First-principles data

When CaPtAuGe2 (#129) is calculated with r2SCAN, the main component V_zz of the EFG tensor at Pt is -2.36 ×10²¹ V/m² and the (V_xx − V_yy)/V_zz at the Pt site is 0.00.

We ran r2SCAN on Ni2Pd3Pt (C2/m) and found that its main component V_zz of the EFG tensor at Pt is 4.44 ×10²¹ V/m² and its (V_xx − V_yy)/V_zz at the Pt site is 0.90.

When lanthanum monoiodide (LaI) (#194) is calculated with r²SCAN+rVV10, the La 4f PDOS per atom integrated over occupied states is 0.2.

We ran r2SCAN on YCu7O12 (Im-3) (at 600 K) and found that its κ_lat is 6.1 W/mK, its κ_lat without phonon-isotope scattering is 6.1 W/mK, its phonon thermal conductivity κ_ph in grains of size 100 nm is 4.2 W/mK, its lattice component of thermal diffusivity is 1.5 mm²/s and its specific-heat-weighted anharmonic phonon linewidth in percent of frequency is 3.8.